First-principles data

Compound, Symmetry, Case, Functional, Bader charge of Re [e], Magnetic moment of Re [μB], Relaxation volume [Å³], Shortest Re-N distance [Å]
V2N (divanadium nitride), "P-31m, No. 162", Re atom occupying a vanadium lattice site, r2SCAN, -0.08, 0, 2.2, 2.00